DFT results

InGaZnO$_{4}$ quenched into the amorphous state at 3 K ps⁻¹, 24 In atoms, quenched sample no. 3, free of defects; r²SCAN (remark: not checked against measurements; a learned potential made the glass); SD over atoms of the In 1s chemical shift (initial state) 0.28 eV; most negative In 1s core-level binding-energy shift from the average (initial-state approximation) -0.48 eV; ΔBE_max(In 1s) (initial-state approximation, referenced to the site average) 0.55 eV